Computed values

SiO₂(101) surface in the α-cristobalite phase with a silanol number of 4.9 OH/nm² (single silanols), etch step (*O)3Sn(OH) + HF(g) → (*O)3SnF + H2O(g) (HF replacing OH; Sn in place of the reacting Si atom), 1.63 nm² slab model; r2SCAN+rVV10 (remark: the saddle covers only a later part of the step); transition-state shift in the cell's outward dipole moment, referenced to the surface before the step -0.04 e Å
F/Si(100)-(2×1) with F-Si-Si-F dimers, etch step (*Si)2(*SiF)CF + HF(g) → (*Si)2CHF + *SiF2 (HF breaking the C-Si dimer bond; C in place of the reacting Si atom), 1.18 nm² slab model; r2SCAN+rVV10; change in perpendicular dipole moment per cell from the starting surface to the end of the step (positive towards the vacuum, any evolved gas removed) 0.08 e Å